Computed values

r2SCAN meta-GGA predicts that the (331) surface of MgIr2Al (Fm-3m) has a work function Φ of 4.42 eV. RPBE predicts that the (010) surface of MgRhTl (Cmcm) (remark: relaxed again to a volume 8% larger than its try's) has a RPBE E_ad(CO) of -0.02 eV. r2SCAN+U+rVV10 predicts that Ni(HNO3)(NO3)2 (Cc) has a shear modulus of 8 GPa and a tensile modulus of 20 GPa. r2SCAN meta-GGA predicts that NaSrB2S4 (I4/mcm) has a highest magnetic moment on any atom of 0.10 Bohr magnetons, a saturation magnetization of 0.07 T and an abs((N_↑ − N_↓)/(N_↑ + N_↓)) at E_F of 100 %. r2SCAN meta-GGA predicts that Ge4Se3S (Pmn2_1) has a formation enthalpy of -0.16 eV per atom. DFT (PBEsol) predicts that the (111) surface of CoCu12 (Im-3) has a work function Φ of 4.69 eV. r2SCAN meta-GGA predicts that SrRhGe3 (Cmmm) has a bulk modulus K of 82 GPa. r2SCAN+U with 0 eV on Mn gives NiMnO2 (R-3m) (u: Mn 0) an OER overpotential of 0.40 V, a reaction Gibbs energy ΔG of the OH-to-O step of 1.63 eV and a free energy of adsorption ΔG_ads of OH of 0.54 eV. r2SCAN meta-GGA predicts that the (10-1) surface of CuMnS2 (Cm) has a γ_surf of 0.58 J/m^2. r2SCAN meta-GGA gives the (110) surface of Na2Zn3O4 (C2/c) a γ_surf of 0.67 J/m^2. r2SCAN meta-GGA predicts that the (101) surface of Ta3Si2 (I-42m) has a γ_surf of 2.34 J/m^2. r2SCAN meta-GGA predicts that LiAlSi2C3 (Cmc2_1) has a formation enthalpy of -0.15 eV per atom.